{"formula": "low-density a-InGaZnO4 model with ρ = 5.24 g·cm⁻³", "case": "O atom (bonded to 1 In, 1 Ga and 1 Zn at 1.84 to 2.02 Å), pristine structure from quench run 8", "xc": "r2SCAN", "remark": "such values missed their lab check; a learned potential made the glass", "quadrupole coupling C_Q of ¹⁷O [MHz]": 5.25, "field-gradient asymmetry η": 0.14}